At the r²SCAN+rVV10 shifted to the HSE06 gap level, LiTcO4·3H2O (P63mc) shows a static refractive index n(0) of 1.83, an ion-clamped dielectric constant of 3.34, an optical constant n at 589 nm of 1.88, a birefringence in the long-wavelength limit of 0.034, a birefringence at a wavelength of 589 nm of 0.033 and an Abbe's number of 24.
At the r²SCAN shifted to the HSE06 gap level, Kurrol's salt (NaPO3) (P21/c) shows a static refractive index n(0) of 1.52, an ion-clamped dielectric constant of 2.31, an optical constant n at 589 nm of 1.53, a birefringence in the long-wavelength limit of 0.004, a birefringence at a wavelength of 589 nm of 0.005 and an Abbe's number of 81. Experiment gives NaPO3 (amorphous) a refractive index of 1.485 (at 589 nm, glass).